Simulation summary

When KAlTe2 in P42/m is calculated with HSE06, the formation energy per atom is -0.9 eV/atom.
We ran LDA on BiTiF6 in R-3 (remark: doubtful: it includes the strain energy of another functional's geometry) and found that its formation energy per atom is -3.0 eV/atom.
We ran r²SCAN+D3(BJ) on Hf3Zr2SSe9 in P3m1 and found that its formation energy per atom is -1.6 eV/atom.
We ran r2SCAN on TiWAl6 in C2/m and found that its formation energy per atom is -0.3 eV/atom.
When HfSn3S5Te3 in P3m1 is calculated with r²SCAN+D3(BJ), the formation energy per atom is -0.6 eV/atom.
We ran r²SCAN+D3(BJ) on Sn2SSe3 in P3m1 and found that its formation energy per atom is -0.2 eV/atom.
When HgSnAs2 in Cm is calculated with HSE06 (remark: doubtful: it includes the strain energy of another functional's geometry), the formation energy per atom is 0.0 eV/atom.
When InSeBr (indium selenide bromide) in P63mc is calculated with r²SCAN+D3(BJ), the formation energy per atom is -0.9 eV/atom.
When ordered Cs0.75Na0.25Se in Immm is calculated with HSE06, the formation energy per atom is -1.0 eV/atom.
We ran SevenNet-0 (machine-learned potential) on Nb2Co8NiTi in P3m1 and found that its formation energy per atom is -0.2 eV/atom.
When NbVIr10 in C2/m is calculated with SCAN+rVV10, the formation energy per atom is -0.4 eV/atom.
When Hf4RuN4 in I4/m is calculated with r2SCAN, the formation energy per atom is -1.5 eV/atom.
We ran TM on Si6S5 in C2/m (remark: doubtful: it includes the strain energy of another functional's geometry) and found that its formation energy per atom is 0.0 eV/atom.
We ran PBEsol+D3(BJ) on Li2MgCdBi2 in P-4m2 and found that its formation energy per atom is -0.3 eV/atom.
We ran SCAN on ZrAlMoN3 in I4mm (remark: doubtful: it includes the strain energy of another functional's geometry) and found that its formation energy per atom is -1.2 eV/atom.
When Sc5As4Se in Immm is calculated with PBEsol, the formation energy per atom is -1.5 eV/atom.
We ran SCAN+rVV10 on RbNa2P in Pmmn and found that its formation energy per atom is -0.4 eV/atom.
We ran PBEsol on Ni5AlAs in P4/mmm and found that its formation energy per atom is -0.4 eV/atom.
We ran PBEsol on CaNiSi2 in Cmmm and found that its formation energy per atom is -0.6 eV/atom.
We ran RPA@r²SCAN on MoAu4 in I4/m and found that its formation energy per atom is 0.3 eV/atom.
We ran r2SCAN on ZrTiC in R3m and found that its formation energy per atom is -0.7 eV/atom.
When Ca3C in Cmme is calculated with HSE06, the formation energy per atom is 0.5 eV/atom.
When Rb2ScAlF4Cl4 in I4/mmm is calculated with LDA (remark: doubtful: it includes the strain energy of another functional's geometry), the formation energy per atom is -3.1 eV/atom.
We ran SevenNet-0 (machine-learned potential) on Cs4SrCaMg2Bi4 in Ama2 (remark: doubtful: it relaxed to a cell whose proportions differ from the given one's by over 8%) and found that its formation energy per atom is -0.6 eV/atom.